DFT results

[r2SCAN] Ga2B3N5 in Cm, +0.75% biaxial strain in the (010) plane: volume = 8 Å³/atom
[r2SCAN] Fe2Ru9Ag in P4/mmm (remark: doubtful): energy of formation = 0.3 eV/atom
[rSCAN] LiO in Fm-3m: density of states within about 0.2 eV of the Fermi level = 1.222 states/eV per atom, mean Fermi velocity = 2.556 10⁵ m/s
[r2SCAN] Pb4SSe2Te in F222: onset of strong absorption (10 per μm) = 1.676 eV, reflectance at 589 nm = 53.66 %, refractive index at 589 nm = 5.796, extinction coefficient at 193 nm = 1.285
[rev-vdW-DF2] SrCuGe in P6_3/mmc: density of states within about 0.2 eV of the Fermi level = 0.784 states/eV per atom
[HSE06] Ge3Cl2Br4 in P-3m1, +1.2% biaxial strain in the (0001) plane: computed smallest direct gap = 3.125 eV
[mBEEF] Na2US3 in C2/m (remark: doubtful: the cell isn't fully relaxed): volume = 23 Å³/atom
[PBEsol] Fe4Ni3 in I4/mmm, -3.6% uniaxial strain along [001], other dimensions held (remark: doubtful: the average over energy may be far from the value at the Fermi level itself, and can even change the other way): density of states within about 0.2 eV of the Fermi level = 0.986 states/eV per atom, spin polarisation near the Fermi level = 1.62 %